DFT results

According to PET-OMat-S (machine-learned potential), Lu$_2$Fe$_3$NiB$_4$C$_2$ in #21 has a bulk elastic modulus of 180 GPa. According to MACE-MPA-0 (machine-learned potential), Ca$_4$Se$_3$O in #221 has a bulk elastic modulus of 52 GPa. At the PET-MAD-S 1.6 (machine-learned potential) level, Zn$_4$SiGe$_3$N$_8$ in #1 shows a bulk elastic modulus of 185 GPa. At the DFT-r2SCAN level, NaLiSrGeS4 in I-4 shows a bulk elastic modulus of 40 GPa. At the DFT-PBE level, W$_2$MoSi$_6$ in #21 shows a bulk elastic modulus of 216 GPa. According to PET-MAD-S 1.6 (machine-learned potential), Cd$_2$AsCl in #156 has a bulk elastic modulus of 32 GPa. At the PET-OMAD-S (machine-learned potential) level, HfWO4 in P21 shows a bulk elastic modulus of 246 GPa. At the MACE-MPA-0+D3(BJ) (machine-learned potential) level, ordered Si$_{1.5}$Ge$_{1.5}$N$_4$ in #9 shows a bulk elastic modulus of 190 GPa. At the MACE-MPA-0 (machine-learned potential) level, Mg$_2$SnSiN$_4$ in #7 shows a bulk elastic modulus of 135 GPa. At the PET-MAD-S 1.6 (machine-learned potential) level, MgCd2C3N6 in C2/m shows a bulk elastic modulus of 95 GPa. According to MACE-MPA-0+D3(BJ) (machine-learned potential), KNa$_5$Sb$_2$O$_8$ in #3 has a bulk elastic modulus of 71 GPa. According to DFT-PBEsol, K$_3$RbNa$_4$Te$_4$ in #215 has a bulk elastic modulus of 17 GPa. At the PET-OMat-S (machine-learned potential) level, BaAg$_2$TiS$_4$ in #23 shows a bulk elastic modulus of 36 GPa. At the DFT-PBEsol level, In$_6$As$_5$Sb in #8 shows a bulk elastic modulus of 54 GPa. According to DFT-PBEsol, Cd$_3$Hg$_3$Se$_2$STe$_3$ in #8 has a bulk elastic modulus of 46 GPa. At the rigid-ion Morse (force field) level, Sr$_2$ZrSnO$_6$ in #123 shows a bulk elastic modulus of 167 GPa.